Computed values

Within RPBE, Ti3InO6 [R3] (remark: doubtful: it includes the strain energy of another functional's geometry) is found to have a ΔH_mix relative to In2O3 (R-3c) and Ti2O3 (R-3c) of 78.74 meV per atom.
Within revPBE, TiInO3 [R3c] (remark: doubtful: it includes the strain energy of another functional's geometry) is found to have a ΔH_mix relative to In2O3 (R-3c) and Ti2O3 (R-3c) of 53.25 meV per atom.